Computed values

crystal	space group	theory	result
Pa$_{2}$Ag$_{2}$BaO$_{7}$	Immm	r²SCAN	distance to the next valence band 0.14 eV
FeLiRb$_{2}$F$_{6}$	Fm$\bar{3}$m	r2SCAN+U	Curie Weiss temperature -6.5 K